DFT results

When Lu3Si5N9O in Pbcm, #57 is calculated with PBEsol, the mean electron mass is 0.58 electron masses.
When Ca3STe2 in P-3m1, #164 is calculated with r2SCAN, the mean electron mass is 0.39 electron masses.
We ran r2SCAN on Ag6RbCsTe4 in C2/m, #12 and found that its mean electron mass is 0.69 electron masses.
We ran TASK on ordered Hg0.25Zn0.75S in P3m1, #156 and found that its mean electron mass is 0.24 electron masses.